Calculated properties

Task: estimate the DFT-HSE06 result for the arsenic vacancy (V_As) close to the interface of gallium-terminated GaAs(001) with Al2O3 (site 7.6 Å inside GaAs from interface 1, where the upper (001) face of GaAs, terminated by cations, meets Al2O3, with 4 Ga nearest neighbours) (remark: one site in one model; the defect moves or rebonds away from this site; not converged with the cell's size; this method missed its lab check).
Answer: thermodynamic charge transition level ε(-1/-3) referenced to the GaAs valence band maximum 0.98 eV, depth of the (-1/-3) level below the GaAs conduction band minimum 0.27 eV, E(-1/-3) − EV, with EV of amorphous Al2O3 3.71 eV and thermodynamic transition level (-1/-3), energy below the conduction band minimum of amorphous Al2O3 1.73 eV

Task: estimate the TASK result for an interstitial H atom near the interface of In0.5Ga0.5P strained in-plane to GaAs(001) (5.3 Å into In0.5Ga0.5P from interface 1, charge +1 configuration bonded to 1 P, charge -1 configuration bonded to 1 Ga) (remark: one site in one model; its depth differs with its charge; the same calculation in HSE06 missed its lab check).
Answer: thermodynamic charge transition level ε(+1/-1) referenced to the GaAs valence band maximum 0.79 eV

Q: What does DFT-r2SCAN give for Ga_As near the HfO2/GaAs(110) interface (7.3 Å from interface 1 toward the GaAs bulk, top (110) GaAs/HfO2 boundary, bonds to 4 Ga) (remark: one site in one model; the same calculation in HSE06 missed its lab check)?
A: The thermodynamic charge transition level ε(0/-1) referenced to the GaAs valence band maximum is 0.17 eV and the thermodynamic charge transition level ε(-1/-2) referenced to the GaAs valence band maximum is 0.47 eV.

Task: estimate the HISS result for an As vacancy near the interface of pseudomorphic Al0.25Ga0.75As on GaAs(001) (5.0 Å into the Al0.25Ga0.75As from interface 1, at a site bonded to 1 Al + 3 Ga) (remark: one site in one model; the defect moves or rebonds away from this site; includes a wider rearrangement of the stack; not converged with the cell's size; the same calculation in HSE06 missed its lab check).
Answer: thermodynamic charge transition level ε(-1/-3) referenced to the GaAs valence band maximum 1.17 eV